Crystal; Functional; Effective mass of electrons [m₀]
apatite-type strontium chlorovanadate; DFT-r2SCAN; 14.00